GFN1-xTB (tight binding) gives a B dopant on a C site (BC) (site 1 of 2) in monoclinic GeSiC in Cm (1 of 12 replaced) an average DOS within approximately ±0.4 eV of the Fermi level of 0.104 states/eV per atom. DFT (LDA) gives cubic tungsten in Im-3m (remark: doubtful) an average DOS within approximately ±0.4 eV of the Fermi level of 0.584 states/eV per atom. DFT-PBEsol gives monoclinic intermetallic RhCo4Pt3(0 1 0) surface in C2/m (5.3 Å thick layer) a net magnetization of 1.19 Bohr magnetons per atom. DFT-r2SCAN predicts that a neutral Ge vacancy (site 2 of 3) in La2Pt3AgGe4 in P-4m2 (30-atom cell) has a mean outward relaxation of the nearest neighbours around the defect of 0.024 Å and a largest host-atom relaxation distance of 0.080 Å. DFT-HSE06 gives a neutral missing In atom (VIn) (site 3 of 4) in monoclinic In4Al3AsSb6 in Cm (42-atom supercell) a calculated widest DOS gap near the Fermi level E_F of 0.691 eV and a calculated electronic gap between occupied and empty levels of 0.000 eV. DFT-PBEsol predicts that a Ti dopant on a Mo site (TiMo) in hexagonal molybdenum gallium carbide Mo2Ga2C in P63/mmc (1 of 16 replaced) (remark: doubtful) has an energy of substitution of -1.42 eV. DFT (LDA) predicts that rhombohedral intermetallic SrPtAl2 in R-3m has an average DOS within approximately ±0.2 eV of the Fermi level of 0.713 states/eV per atom and a Fermi-surface average of v_F of 4.132 10⁵ m/s. DFT-PBEsol gives orthorhombic intermetallic SrPdGa4 in Cmcm a formation energy per atom of -0.51 eV atom⁻¹. DFT (LDA) predicts that a slab model of the (110) surface of intermetallic MgAgBi (slab thickness of about 12 Å) has an average DOS within approximately ±0.2 eV of the Fermi level of 0.238 states/eV per atom. DFT-r2SCAN gives monoclinic intermetallic Sr2Ag in C2/m a lowest zone-center optical phonon frequency (negative if imaginary) of 53.37 cm⁻¹. DFT-r2SCAN gives a neutral V-on-Mo antisite in a sheet of MoVS4 (36-atom cell, from the pure elements) a defect formation enthalpy ΔH_f of -0.08 eV. DFT-r2SCAN predicts that a Sr dopant on a K site (SrK) in orthorhombic potassium silver titanium selenide K2Ag2TiSe4 in C222 (1 of 8 replaced) has a total spin magnetic moment of the cell of 1 Bohr magnetons and a maximum local spin moment of 0.368 Bohr magnetons. PBEsol+D3(BJ) predicts that rhombohedral calcium lanthanum bismuth oxide Ca2LaBiO6(11-20) surface in R-3 (6.0 Å thick layer) (remark: doubtful: it includes the strain energy of another functional's geometry) has a surface energy per unit area of 1.33 J/m². DFT (LDA) predicts that Se substituting for Ag in α-AgGaO2 in R-3m (1 in 7) (remark: doubtful) has a total spin magnetic moment of the cell of 0.000 Bohr magnetons and a maximum local spin moment of 0.000 Bohr magnetons. DFT (LDA) gives a Se dopant on a B site (SeB) in alpha-molybdenum diboride (1 of 16 replaced) an average DOS within approximately ±0.4 eV of the Fermi level of 0.511 states/eV per atom. PET-OMat-S (machine-learned potential) gives tetragonal intermetallic Np2Rh2In(1 0 0) surface in P4/mbm (3.7 Å thick layer) a surface energy per unit area of 1.28 J/m². DFT-PBEsol gives monoclinic tungsten diphosphide(1 0 0) surface (11.1 Å thick layer) a work function Φ of 4.71 eV. DFT-HSE06 predicts that a Br dopant on an O site (BrO) (site 3 of 4) in orthorhombic lanthanum tantalate in Cmc21 (1 of 16 replaced) has a calculated widest DOS gap near the Fermi level E_F of 4.190 eV and a calculated electronic gap between occupied and empty levels of 0.000 eV. DFT-PBEsol gives orthorhombic intermetallic HfSc5Rh4In6 in Amm2 an average DOS within approximately ±0.4 eV of the Fermi level of 0.597 states/eV per atom. DFT-PBEsol predicts that a Pb dopant on an In site (PbIn) in D019 Ni3In (1 of 6 replaced) has an average DOS within approximately ±0.4 eV of the Fermi level of 1.184 states/eV per atom, a spin polarisation in the vicinity of the Fermi level of -12.26 % and a maximum local spin moment of 0.129 Bohr magnetons. DFT-r2SCAN predicts that Ti2ZnN MAX phase(10-10) surface (5.2 Å thick layer) has a nearest-neighbor distance averaged over all atoms of 2.131 Å, a slab thickness d between the centres of the outermost atoms of 5.329 Å and a shortest interatomic distance of 2.006 Å. r2SCAN+rVV10 gives Cu substituting for Pb in galena (PbS) in Fm-3m (25% Cu) a lattice parameter along the a axis of 5.828 Å, an average of the 6 shortest interatomic distances from the doping site of 2.819 Å and a change in cell volume per atom of -5.680 %. r2SCAN+rVV10 gives a Mg dopant on a Cu site (MgCu) in L12 AuCu3 in Pm-3m (1 of 24 replaced) an energy of substitution of -0.53 eV. PET-MAD-S 1.6 (machine-learned potential) predicts that tetragonal hafnium iridium silicide Hf2IrSi2(1 0 0) surface in P4/mbm (6.2 Å thick layer) has a surface energy per unit area of 2.31 J/m².